Task: estimate the detailed balance with unit sticking on r²SCAN+rVV10//rev-vdW-DF2 result for SiH3OCH(CH2N(CH3)2)(CH3)* on Ni-terminated δ-Ni2Si(100) (b < a < c setting) (remark: the same calculation in rev-vdW-DF2 missed its lab check on binding energies; some starts fell apart, so it may be short-lived).
Answer: lg(k_des/s⁻¹) at T = 200 °C -17.7, lg(k_des/s⁻¹) at T = 300 °C -11.2 and lg(k_des/s⁻¹) at T = 400 °C -6.7

Task: estimate the detailed balance with unit sticking on rev-vdW-DF2 result for SiClF3 adsorbed on Ni/Si-terminated NiSi(111) (remark: this method missed its lab check on binding energies).
Answer: lg(k_des/s⁻¹) at T = 200 °C 13.2, lg(k_des/s⁻¹) at T = 300 °C 13.5 and lg(k_des/s⁻¹) at T = 400 °C 13.7

Q: What does detailed balance with unit sticking on RPBE//rev-vdW-DF2 give for CH3NH2 adspecies on the Si termination of Mo3Si(110) (remark: the same calculation in rev-vdW-DF2 missed its lab check on binding energies)?
A: The lg(k_des/s⁻¹) at T = 200 °C is 11.4, the lg(k_des/s⁻¹) at T = 300 °C is 12.4 and the lg(k_des/s⁻¹) at T = 400 °C is 13.0.

Task: estimate the detailed balance with unit sticking on rev-vdW-DF2 result for adsorbed O2 on Al/Sc-terminated Al3Sc(111) (remark: this method missed its lab check on binding energies; some starts fell apart, so it may be short-lived).
Answer: lg(k_des/s⁻¹) at T = 200 °C -22.6, lg(k_des/s⁻¹) at T = 300 °C -15.9 and lg(k_des/s⁻¹) at T = 400 °C -11.1

Task: estimate the detailed balance with unit sticking on r²SCAN+rVV10//rev-vdW-DF2 result for HCl adsorbed on Si-terminated C54-TiSi2(111) (remark: the same calculation in rev-vdW-DF2 missed its lab check on binding energies).
Answer: lg(k_des/s⁻¹) at T = 200 °C 11.9, lg(k_des/s⁻¹) at T = 300 °C 12.1 and lg(k_des/s⁻¹) at T = 400 °C 12.3

Q: What does detailed balance with unit sticking on r²SCAN+rVV10//rev-vdW-DF2 give for MoO2Cl adsorbed on Mo(321) (remark: the same calculation in rev-vdW-DF2 missed its lab check on binding energies)?
A: The lg(k_des/s⁻¹) at T = 200 °C is -56.1, the lg(k_des/s⁻¹) at T = 300 °C is -43.0 and the lg(k_des/s⁻¹) at T = 400 °C is -33.8.

Q: What does detailed balance with unit sticking on rev-vdW-DF2 give for adsorbed CH3C(CH2)OH on Rh(111) (remark: this method missed its lab check on binding energies)?
A: The lg(k_des/s⁻¹) at T = 200 °C is 3.9, the lg(k_des/s⁻¹) at T = 300 °C is 6.4 and the lg(k_des/s⁻¹) at T = 400 °C is 8.0.

Q: What does detailed balance with unit sticking on RPBE//rev-vdW-DF2 give for Al(CH3)Br2 adsorbed on Al-terminated γ-TiAl(110) (remark: the same calculation in rev-vdW-DF2 missed its lab check on binding energies; some starts fell apart, so it may be short-lived)?
A: The lg(k_des/s⁻¹) at T = 200 °C is 7.5, the lg(k_des/s⁻¹) at T = 300 °C is 9.2 and the lg(k_des/s⁻¹) at T = 400 °C is 10.3.

Q: What does detailed balance with unit sticking on r²SCAN+rVV10//rev-vdW-DF2 give for adsorbed SiClI3 on the Si-terminated (011) facet of IrSi (axes chosen so that b < a < c) (remark: the same calculation in rev-vdW-DF2 missed its lab check on binding energies; some starts fell apart, so it may be short-lived)?
A: The lg(k_des/s⁻¹) at T = 200 °C is 7.6, the lg(k_des/s⁻¹) at T = 300 °C is 9.2 and the lg(k_des/s⁻¹) at T = 400 °C is 10.2.

Q: What does detailed balance with unit sticking on r²SCAN+rVV10//rev-vdW-DF2 give for CH3NH2 adsorbed on Al-terminated θ-CuAl2(001) (remark: the same calculation in rev-vdW-DF2 missed its lab check on binding energies)?
A: The lg(k_des/s⁻¹) at T = 200 °C is 4.4, the lg(k_des/s⁻¹) at T = 300 °C is 6.4 and the lg(k_des/s⁻¹) at T = 400 °C is 7.9.

Q: What does detailed balance with unit sticking on optB88-vdW//rev-vdW-DF2 give for the SiI3OCH(CH2N(CH3)2)(CH3) adsorbate on Si-terminated NiSi2(111) (remark: the same calculation in rev-vdW-DF2 missed its lab check on binding energies)?
A: The lg(k_des/s⁻¹) at T = 200 °C is 4.5, the lg(k_des/s⁻¹) at T = 300 °C is 7.1 and the lg(k_des/s⁻¹) at T = 400 °C is 8.9.

Task: estimate the detailed balance with unit sticking on r²SCAN+rVV10//rev-vdW-DF2 result for SiI4 adspecies on the Si termination of Mo5Si3(110) (remark: the same calculation in rev-vdW-DF2 missed its lab check on binding energies).
Answer: lg(k_des/s⁻¹) at T = 200 °C -10.1, lg(k_des/s⁻¹) at T = 300 °C -5.3 and lg(k_des/s⁻¹) at T = 400 °C -2.1

Q: What does detailed balance with unit sticking on RPBE//rev-vdW-DF2 give for Ru(CH2CHCHCH2)(PhEt) adsorbed on Ru(10-11) (PhEt: ethylbenzene) (remark: the same calculation in rev-vdW-DF2 missed its lab check on binding energies)?
A: The lg(k_des/s⁻¹) at T = 200 °C is -3.3, the lg(k_des/s⁻¹) at T = 300 °C is 0.5 and the lg(k_des/s⁻¹) at T = 400 °C is 3.1.

Q: What does detailed balance with unit sticking on rev-vdW-DF2 give for SiF2I2* on the Si-terminated RhSi(011) surface (MnP structure type, axes b < a < c) (remark: this method missed its lab check on binding energies)?
A: The lg(k_des/s⁻¹) at T = 200 °C is 10.1, the lg(k_des/s⁻¹) at T = 300 °C is 11.2 and the lg(k_des/s⁻¹) at T = 400 °C is 11.9.

Q: What does detailed balance with unit sticking on rev-vdW-DF2 give for WO2Cl adsorbed on Si-terminated t-WSi2(112) (remark: this method missed its lab check on binding energies)?
A: The lg(k_des/s⁻¹) at T = 200 °C is -31.3, the lg(k_des/s⁻¹) at T = 300 °C is -22.6 and the lg(k_des/s⁻¹) at T = 400 °C is -16.5.

Task: estimate the detailed balance with unit sticking on optB88-vdW//rev-vdW-DF2 result for SiBr3I adspecies on the Si termination of NbSi2(10-12) (remark: the same calculation in rev-vdW-DF2 missed its lab check on binding energies).
Answer: lg(k_des/s⁻¹) at T = 200 °C 9.8, lg(k_des/s⁻¹) at T = 300 °C 11.0 and lg(k_des/s⁻¹) at T = 400 °C 11.8

Task: estimate the detailed balance with unit sticking on optB88-vdW//rev-vdW-DF2 result for the SiCl4/HfSi(210) adsorption system (Si-terminated surface, crystal axes chosen so that b < c < a) (remark: the same calculation in rev-vdW-DF2 missed its lab check on binding energies).
Answer: lg(k_des/s⁻¹) at T = 200 °C 8.6, lg(k_des/s⁻¹) at T = 300 °C 9.8 and lg(k_des/s⁻¹) at T = 400 °C 10.6

Q: What does detailed balance with unit sticking on r²SCAN+rVV10//rev-vdW-DF2 give for AlH2Cp adsorbed on Al/Rh-terminated RhAl(110) (remark: the same calculation in rev-vdW-DF2 missed its lab check on binding energies; some starts fell apart, so it may be short-lived)?
A: The lg(k_des/s⁻¹) at T = 200 °C is -21.2, the lg(k_des/s⁻¹) at T = 300 °C is -14.2 and the lg(k_des/s⁻¹) at T = 400 °C is -9.3.

Task: estimate the detailed balance with unit sticking on r²SCAN+rVV10//rev-vdW-DF2 result for tmeda adsorbed on Al/Ni-terminated NiAl(110) (tmeda: tetramethylethylenediamine) (remark: the same calculation in rev-vdW-DF2 missed its lab check on binding energies).
Answer: lg(k_des/s⁻¹) at T = 200 °C 3.3, lg(k_des/s⁻¹) at T = 300 °C 5.9 and lg(k_des/s⁻¹) at T = 400 °C 7.8

Task: estimate the detailed balance with unit sticking on r²SCAN+rVV10//rev-vdW-DF2 result for CH3I adsorbed on the Mo/N-terminated (001) surface of β-Mo2N (remark: the same calculation in rev-vdW-DF2 missed its lab check on binding energies).
Answer: lg(k_des/s⁻¹) at T = 200 °C 2.5, lg(k_des/s⁻¹) at T = 300 °C 4.6 and lg(k_des/s⁻¹) at T = 400 °C 6.0

Q: What does detailed balance with unit sticking on rev-vdW-DF2 give for adsorbed CH3CH(CH3)OH on W(110) (remark: this method missed its lab check on binding energies)?
A: The lg(k_des/s⁻¹) at T = 200 °C is 6.1, the lg(k_des/s⁻¹) at T = 300 °C is 7.8 and the lg(k_des/s⁻¹) at T = 400 °C is 9.0.

Task: estimate the detailed balance with unit sticking on RPBE//rev-vdW-DF2 result for MoO2Br adsorbed on Si-terminated tetragonal MoSi2(112) (remark: the same calculation in rev-vdW-DF2 missed its lab check on binding energies; the surface itself rearranges).
Answer: lg(k_des/s⁻¹) at T = 200 °C -18.6, lg(k_des/s⁻¹) at T = 300 °C -12.1 and lg(k_des/s⁻¹) at T = 400 °C -7.6

Q: What does detailed balance with unit sticking on optB88-vdW//rev-vdW-DF2 give for adsorbed CH3CCH on Al/Co-terminated CoAl(110) (remark: the same calculation in rev-vdW-DF2 missed its lab check on binding energies)?
A: The lg(k_des/s⁻¹) at T = 200 °C is -11.5, the lg(k_des/s⁻¹) at T = 300 °C is -6.4 and the lg(k_des/s⁻¹) at T = 400 °C is -2.9.

Task: estimate the detailed balance with unit sticking on rev-vdW-DF2 result for cod adsorbed on Si-terminated PtSi(011) (axes b < a < c) (cod: 1,5-cyclooctadiene) (remark: this method missed its lab check on binding energies).
Answer: lg(k_des/s⁻¹) at T = 200 °C -1.8, lg(k_des/s⁻¹) at T = 300 °C 1.7 and lg(k_des/s⁻¹) at T = 400 °C 4.1